## pristine Cu(111) compared to a-HfO₂ with a surface OH density of 6.7 per nm², initial uptake of HfCl4 after the inhibitor trimethoxy(propyl)silane (100 Pa; a full layer wherever it stays), precursor at 10 Pa
transition-state theory on r²SCAN+rVV10 (no better than guessing on published processes) results
remark: this method missed its lab check on sticking probabilities; first steps on ideal surfaces, not a film's selectivity; one patch of a glass that a learned potential made; the limits are for a further step that takes 1 s or no time; this approach missed its lab check on selectivity
lower estimate of log10 of the relative uptake rate, Cu(111) vs. HfO₂, at T = 150 °C: -2.7
upper limit of log10 of the uptake rate on Cu(111) over that on HfO₂ at 150 °C: 2.6